Simulation summary

crystal, case, functional, remark, formation energy E_f [eV]
fluorite calcium difluoride, "V_{F} (q = 0), 48-atom simulation cell, F-rich chemical potentials", DFT (LDA), doubtful, 7.27